Computed values

With DFT-r2SCAN, we obtain for Na3Tl (space group Pm-3n) a crystallographic density D_x of 3.83 g/cm³, an energy above the convex hull of competing phases of 26 meV/atom, an E_coh per atom of 1.41 eV per atom and a Fermi-level density of states of 0.46 per eV per atom.
Calculations on rhombohedral V2ScCsO7 (space group R3m) with DFT-r2SCAN yield a crystallographic density D_x of 3.25 g/cm³ and an E_coh per atom of 5.97 eV per atom.
With DFT-r2SCAN, we obtain for CaRu2Si (space group R-3m) a crystallographic density D_x of 6.69 g/cm³, an E_coh per atom of 5.18 eV per atom and a Fermi-level density of states of 0.75 per eV per atom.
Calculations on CsRu(PO4)2 (space group P-3m1) with DFT-r2SCAN yield a crystallographic density D_x of 3.50 g/cm³ and an E_coh per atom of 4.99 eV per atom.
With DFT-PBE, we obtain for tetragonal MgBaSi (space group P4/nmm) a crystallographic density D_x of 3.70 g/cm³, an energy above the convex hull of competing phases of -87 meV/atom, an E_coh per atom of 3.05 eV per atom and a Fermi-level density of states of 0.104 per eV per atom. When it is measured, the density is 3.81 g/cm³ (anti-PbFCl type, directly measured density).
With r²SCAN+rVV10, we obtain for monoclinic PdLi2S2 (space group C2/m) a crystallographic density D_x of 3.65 g/cm³, an energy above the convex hull of competing phases of 71 meV/atom and an E_coh per atom of 3.79 eV per atom.
With r²SCAN+U, we obtain for tetragonal NaMnCl3 (sodium manganese trichloride) (space group I-4) a crystallographic density D_x of 2.19 g/cm³ and an energy above the convex hull of competing phases of 159 meV/atom. When NaMnCl3 (ilmenite type, R-3) is measured, the density is 2.62 g/cm³ (293 K, immersion in toluene).
Calculations on NbNiAs2 (space group Pnma) with DFT-r2SCAN yield a crystallographic density D_x of 8.11 g/cm³, an energy above the convex hull of competing phases of -3 meV/atom, an E_coh per atom of 4.75 eV per atom and a Fermi-level density of states of 0.38 per eV per atom.
Calculations on Ag17Te2 (space group P-1) with r²SCAN+rVV10 yield a crystallographic density D_x of 9.37 g/cm³, an energy above the convex hull of competing phases of 30 meV/atom, an E_coh per atom of 3.10 eV per atom and a Fermi-level density of states of 0.21 per eV per atom.
Calculations on orthorhombic FeLaRb8 (space group Fmmm) with DFT-r2SCAN yield a crystallographic density D_x of 2.00 g/cm³, an energy above the convex hull of competing phases of 105 meV/atom, an E_coh per atom of 1.35 eV per atom and a Fermi-level density of states of 0.75 per eV per atom.
Calculations on LiNi2O2F (space group P4/nmm) with r²SCAN+U yield a crystallographic density D_x of 5.45 g/cm³ and an energy above the convex hull of competing phases of 35 meV/atom.
Calculations on full-Heusler SnZrRu2 with DFT-PBE yield a crystallographic density D_x of 10.10 g/cm³, an energy above the convex hull of competing phases of -178 meV/atom, an E_coh per atom of 6.29 eV per atom and a Fermi-level density of states of 0.05 per eV per atom.
Calculations on orthorhombic K3CrO7C2 (space group Cmmm) with r²SCAN+U yield a crystallographic density D_x of 2.81 g/cm³.
Calculations on Na4ZnO3 (space group P-1) with DFT-r2SCAN yield a crystallographic density D_x of 3.00 g/cm³, an energy above the convex hull of competing phases of 20 meV/atom and an E_coh per atom of 3.25 eV per atom.
Calculations on Co3Te2Se2 (space group C2/m) with r²SCAN+rVV10 yield a crystallographic density D_x of 7.74 g/cm³, an energy above the convex hull of competing phases of 50 meV/atom, an E_coh per atom of 3.83 eV per atom and a Fermi-level density of states of 0.34 per eV per atom.
With DFT-PBE, we obtain for triclinic IrSi3BP4 (space group P1) a crystallographic density D_x of 4.80 g/cm³ and an E_coh per atom of 4.92 eV per atom.
With r²SCAN+U, we obtain for Rb3Co4O8 (space group C2) a crystallographic density D_x of 3.96 g/cm³ and an energy above the convex hull of competing phases of 62 meV/atom.
Calculations on cubic GdB6 (gadolinium hexaboride) (space group Pm-3m) with DFT-PBE yield a crystallographic density D_x of 5.30 g/cm³, an energy above the convex hull of competing phases of -24 meV/atom, an E_coh per atom of 6.34 eV per atom and a Fermi-level density of states of 0.25 per eV per atom. As measured, GdB6 (Pm-3m) has a density of 5.31 g/cm³ (nominal MB6, borothermal reduction, pycnometry).
With DFT-r2SCAN, we obtain for triclinic Mo3Sr2K2O12 (space group P1) a crystallographic density D_x of 3.47 g/cm³, an energy above the convex hull of competing phases of 59 meV/atom and an E_coh per atom of 5.49 eV per atom.
With DFT-r2SCAN, we obtain for tetragonal Ir2ThSi2 (space group I4/mmm) a crystallographic density D_x of 13.03 g/cm³, an energy above the convex hull of competing phases of 37 meV/atom, an E_coh per atom of 7.03 eV per atom and a Fermi-level density of states of 0.35 per eV per atom.
With r²SCAN+rVV10, we obtain for LiTiP2S6 (space group P312) a crystallographic density D_x of 2.56 g/cm³, an energy above the convex hull of competing phases of 34 meV/atom and an E_coh per atom of 4.04 eV per atom.
Calculations on monoclinic VCdF4 (space group P21/c) with DFT-r2SCAN yield a crystallographic density D_x of 5.31 g/cm³, an energy above the convex hull of competing phases of 67 meV/atom and an E_coh per atom of 4.29 eV per atom.
Calculations on monoclinic Mn3Rb4Br12 (space group C2/m) with r²SCAN+U+rVV10 yield a crystallographic density D_x of 4.16 g/cm³.
With r²SCAN+rVV10, we obtain for Hg3O2Cl2 (space group P21/c) a crystallographic density D_x of 8.61 g/cm³, an energy above the convex hull of competing phases of -2 meV/atom and an E_coh per atom of 2.14 eV per atom. Experimentally, Hg3O2Cl2 (P21/c) has a density of 8.53 g/cm³ (black monoclinic).